{"formula": "Sc4SiTe3", "sg": "I4/mmm", "case": "(100) surface, 14.2 Å film", "xc": "hybrid DFT (HSE06)", "density of electronic states g(E) within roughly 0.2 eV on either side of the Fermi level [states/eV per atom]": 0.481}
{"formula": "monoclinic RhIr2Te6", "sg": "C2/m, monoclinic", "case": "substitutional Sb impurity at the Ir site, 1 out of 12", "xc": "SevenNet-0 (machine-learned potential)", "ΔE_sub [eV]": 0.93}
{"formula": "trigonal In8N5As3", "sg": "P3m1, trigonal", "case": "substitutional Sn impurity at the In site (site 2 of 8), 1 out of 24", "xc": "r²SCAN+rVV10", "density of electronic states g(E) within roughly 0.4 eV on either side of the Fermi level [states/eV per atom]": 0.102}
{"formula": "tetragonal Mg2MnAu9", "sg": "P4/mmm, tetragonal", "case": "neutral Mg on the Au site (site 1 of 4), supercell size: 24 atoms, reference: pure elements", "xc": "hybrid DFT (HSE06)", "remark": "doubtful: it includes the strain energy of another functional's geometry", "formation energy [eV]": -0.57}
{"formula": "trigonal SrLaAg2Ge2", "sg": "P-3m1, trigonal", "xc": "DFT (PBEsol)", "C33 [GPa]": 57.19, "C44 [GPa]": 31.78, "Voigt-Reuss-Hill Poisson ratio ν_VRH": 0.286, "polycrystalline longitudinal sound velocity [km/s]": 3.810, "speed of sound (shear waves, polycrystal) [km/s]": 2.087, "Debye temperature ΘD from the average sound velocity [K]": 240.8}
{"formula": "MgAl2SnAs4", "sg": "I-42m", "xc": "DFT (PBEsol)", "Debye temperature ΘD from the average sound velocity [K]": 300.2}
{"formula": "B2 PdAl", "sg": "Pm-3m", "case": "Mo substituting for Pd, 1 in 16", "xc": "HISS", "density of electronic states g(E) within roughly 0.4 eV on either side of the Fermi level [states/eV per atom]": 0.277}
{"formula": "HfZr4C4", "sg": "I4/m", "case": "neutral Zr vacancy, 36-atom cell, from the pure elements", "xc": "MS-PBEl", "remark": "doubtful: it includes the strain energy of another functional's geometry", "formation energy [eV]": 6.94}
{"formula": "hexagonal triberyllium dinitride", "xc": "DFT (PBEsol)", "ΔHf [eV atom⁻¹]": -1.12, "experiment": "formation enthalpy -571.1 kJ/mol (hexagonal, 298.15 K)"}
{"formula": "rhombohedral ordered Ga0.5Al0.5Sb", "sg": "R3m, rhombohedral", "case": "neutral Al-site vacancy (site 2 of 2), supercell size: 32 atoms, reference: pure elements", "xc": "DFT (r2SCAN)", "remark": "doubtful", "formation energy [eV]": 2.68}
{"formula": "tetragonal FeCo3Ga4", "sg": "P4/mmm, tetragonal", "case": "substitutional Hg impurity at the Ga site (next to 4 Co and 4 Fe), 1 out of 16", "xc": "DFT (PBEsol)", "ΔE_sub [eV]": 2.22}
{"formula": "monoclinic WMo2SnS8", "sg": "Pm, monoclinic", "case": "ultrathin sheet, thickness 1 layer", "xc": "r²SCAN+D3(BJ)", "energy of cleavage [J m⁻²]": 0.39}
{"formula": "copper(II) molybdate-III (001)", "case": "17.4 Å slab", "xc": "hybrid DFT (HSE06)", "remark": "not the ground state", "theoretical energy band gap [eV]": 2.74}
{"formula": "tetragonal TiV4Pt5 (110)", "sg": "P4/mmm, tetragonal", "case": "7.6 Å slab", "xc": "DFT (PBEsol)", "work function [eV]": 4.74}
{"formula": "Zr3Pt3Zn2Ga", "sg": "Amm2", "xc": "PET-MAD-S 1.6 (machine-learned potential)", "atomic volume [A^3/atom]": 17.4}
{"formula": "ZrNb2Mo", "sg": "P4/mmm", "case": "(110) surface, 6.8 Å film", "xc": "HSE03", "theoretical energy band gap [eV]": 0.00}